We ran PBEsol+U+D3 on lanthanum copper oxysulfide (100) (space group P4/nmm) (6.0 Å film) (remark: doubtful: it includes the strain energy of another functional's geometry) and found that its surface energy σ is 1.35 J/m2. We ran GGA-PBEsol on AuPd2Mn3 (010) (space group Cmmm) (18.1 Å film) and found that its surface energy σ is 1.76 J/m2. When InAu3 (100) (space group Pmmn) (9.4 Å film) is calculated with SevenNet-0 (machine-learned potential), the surface energy σ is 0.45 J/m2. We ran PET-MAD-S 1.6 (machine-learned potential) on FeB-type hafnium monosilicide (100) (space group Pnma) (10.4 Å film) and found that its surface energy σ is 2.74 J/m2. We ran r²SCAN on the (100) surface of AlSc4N5 (space group I4/m) (10.4 Å film) and found that its surface energy σ is 1.83 J/m2. When fcc indium (001) (12.0 Å film) is calculated with PET-OMat-S (machine-learned potential), the surface energy σ is 0.30 J/m2. Measurements on In (I4/mmm) find a mean surface energy of 0.63 J/m² (generally measured just below the melting point). When GaLi2PTe (110) (space group P4/mmm) (5.1 Å film) is calculated with GGA-PBEsol (remark: doubtful: it includes the strain energy of another functional's geometry), the surface energy σ is 0.41 J/m2. We ran WC on tantalum monocarbide (110) (space group F-43m) (6.8 Å film) (remark: doubtful: it includes the strain energy of another functional's geometry) and found that its surface energy σ is 2.49 J/m2. In experiments on TaC (phase not stated), the mean surface energy is 1.29 J/m² (1373 K). When CuPt-ordered GaP0.5As0.5 (11-20) (11.8 Å film) is calculated with MACE-MPA-0 (machine-learned potential), the surface energy σ is 0.63 J/m2. We ran DFT-LDA on Al2CoIr (110) (space group Fm-3m) (12.4 Å film) (remark: doubtful: it includes the strain energy of another functional's geometry) and found that its surface energy σ is 2.48 J/m2. When the (010) surface of SiO2 (space group Pna21) (7.1 Å film) is calculated with rigid-ion Morse (force field) (remark: doubtful), the surface energy σ is 2.03 J/m2. In experiments on SiO2 (amorphous), the mean surface energy is 0.259 J/m² (296 K, surface in air, HF solution calorimetry). We ran rSCAN on magnesia (001) (space group Fm-3m) (10.5 Å film) (remark: doubtful: it includes the strain energy of another functional's geometry) and found that its surface energy σ is 1.11 J/m2. Experiment gives the (001) surface of MgO (Fm-3m) a surface energy of 1.15 J/m² (rock-salt, (001) face). When the (11-20) surface of TiCrC2 (space group R-3m) (5.9 Å film) is calculated with GGA-PBE (remark: doubtful: it includes the strain energy of another functional's geometry), the surface energy σ is 2.85 J/m2. We ran DFT-LDA on ZrCo2Si2 (100) (space group I4/mmm) (3.7 Å film) and found that its surface energy σ is 2.82 J/m2. When the (11-20) surface of CdZnTe2 (space group R3m) (6.8 Å film) is calculated with PET-OMat-S (machine-learned potential), the surface energy σ is 0.21 J/m2. When Ni4Mn (110) (space group I4/mmm) (5.1 Å film) is calculated with GGA-PBEsol (remark: doubtful), the surface energy σ is 2.93 J/m2. When VWO4 (010) (space group Cmmm) (10.3 Å film) is calculated with WC (remark: doubtful: it includes the strain energy of another functional's geometry), the surface energy σ is 0.96 J/m2. When tantalum(V) nitride (001) (space group Cmcm) (20.7 Å film) is calculated with GGA-PBE, the surface energy σ is 1.63 J/m2. When Ba2PCl (11-20) (space group R-3m) (9.2 Å film) is calculated with GGA-PBE (remark: doubtful: it includes the strain energy of another functional's geometry), the surface energy σ is 0.63 J/m2. When CdLi3 (110) (space group Fm-3m) (11.6 Å film) is calculated with GGA-PBE (remark: doubtful: it includes the strain energy of another functional's geometry), the surface energy σ is 0.60 J/m2. When the (001) surface of B20 CoSi (space group P213) (8.8 Å film) is calculated with GGA-PBE (remark: doubtful: it includes the strain energy of another functional's geometry), the surface energy σ is 1.89 J/m2. We ran MACE-MPA-0+D3(BJ) (machine-learned potential) on thorium germanate (001) (space group I41/a) (11.5 Å film) and found that its surface energy σ is 1.12 J/m2. We ran r²SCAN on ZrTi2CN2 (11-20) (space group P3m1) (7.7 Å film) (remark: doubtful: it includes the strain energy of another functional's geometry) and found that its surface energy σ is 2.98 J/m2. When zinc(II) oxide (110) (space group F-43m) (6.5 Å film) is calculated with DFT-LDA (remark: doubtful: it includes the strain energy of another functional's geometry), the surface energy σ is 1.11 J/m2. When MoTaCN (11-20) (space group P3m1) (4.4 Å film) is calculated with PET-OMat-S (machine-learned potential), the surface energy σ is 2.38 J/m2. When the (11-20) surface of TiMoN2 (space group P-6m2) (8.5 Å film) is calculated with GGA-PBEsol, the surface energy σ is 2.92 J/m2. We ran RPBE on Cu4AgNi (010) (space group Cm) (5.5 Å film) and found that its surface energy σ is 1.43 J/m2. We ran SCC-DFTB (tight binding) on elemental silver (001) (space group Fm-3m) (6.2 Å film) and found that its surface energy σ is 1.25 J/m2. Experimentally, Ag (Fm-3m) has a mean surface energy of 1.1 J/m² (at the melting point). We ran MACE-MPA-0 (machine-learned potential) on NiCoFe2 (110) (space group P4/mmm) (6.8 Å film) and found that its surface energy σ is 2.41 J/m2. We ran Stillinger-Weber (force field) on ZnHg2S2Se (11-20) (space group P3m1) (8.3 Å film) and found that its surface energy σ is 0.69 J/m2. We ran GGA-PBEsol on InNaSe2 (11-20) (space group R-3m) (6.0 Å film) and found that its surface energy σ is 0.49 J/m2. We ran PET-OMat-S (machine-learned potential) on NiPtCoFe (110) (space group P4mm) (7.3 Å film) and found that its surface energy σ is 2.18 J/m2.